First-principles data

compound, case, theory, remark, result
rhombohedral InGaZnO4 (R3m) with Te substituting for 11.1% of the In (1.4×10²¹ dopants per cm³), "layered Ga/Zn ordering, periodically repeated neutral impurities of C_s symmetry, r2SCAN lattice of the pure host crystal, spin-orbit coupling not included", r²SCAN, "not checked against measurements; another form is close in energy, and other methods may prefer it", band velocity renormalization v/v_undoped at the Fermi surface (corrected for Brillouin-zone folding) 0.91; spectral weight of the band crossing E_F after unfolding 85 %; Te-projected weight of the band at E_F 4.3 %; pre-doping band weight on the replaced atom at E_F 3.0 %
"indium gallium oxide (amorphous, 1 In per 5 Ga)", "O atom (neighbours Ga at 1.84 Å (which has 4 O), Ga at 1.85 Å (4 O), In at 2.19 Å (6 O)), quenched structure 8, no defects", LAK ΔSCF on r2SCAN geometries, not checked against measurements; a learned potential made the glass, oxygen 1s core-level binding energy minus its mean value in the film without defects -0.02 eV
amorphous 1:4:1 indium-gallium-zinc oxide, "O atom (bonded to 1 In and 2 Ga; 3.94 Å from the defect) at interstitial H (charge -1; as H on metal; nearest metals In at 1.9 Å, In at 2.1 Å, Ga at 2.8 Å, In at 3.0 Å and Ga at 3.0 Å)", LAK on r2SCAN geometries, such values missed their lab check; a learned potential made the glass; usually not the lowest form at this charge, oxygen-17 quadrupolar coupling C_Q 5.61 MHz
"slab model of the monoclinic HfO2 (-111) surface (P21/c, free-standing, 6 cation layers)", "2 Hf of the second cation layer replaced by Sc, with 1 O vacancy, per 44 Å² cell, no adsorbates", r2SCAN+rVV10, not checked against measurements; includes a move of the O vacancy to the surface, "solution energy of scandium for host + bixbyite Sc2O3 → Sc-doped host + monoclinic HfO2 0.445 eV per Sc; Δ(E_vac,near − E_vac,far) on doping (faces near to and far from the dopants) -0.72 eV"